Compound  Case  Theory  Remark  Centroid of the lowest minority-spin Mn d-derived conduction-band level above the VBM [eV]  Minimum energy of the lowest spin-minority Mn d level in the CB, measured from the valence band maximum [eV]  Minority-spin lowest Mn d band top in the conduction band, referenced to the valence band maximum [eV]  Lowest minority-spin CB Mn d level occupation [%]  Fraction on Mn of the lowest Mn d level in the minority-spin conduction band [%]
β-Ga2O3:Mn (C2/m) with [Mn] = 1.6×10²¹ cm⁻³ (4.17% of the Ga sites)  charge-neutral periodic doping, site bonded to 6 oxygen atoms, cell fixed to the undoped r2SCAN lattice, dopant site symmetry m, no spin-orbit interaction  TASK on r2SCAN geometries  not checked against measurements; another form is close in energy, and other methods may prefer it  5.22  5.05  5.38  0.0  89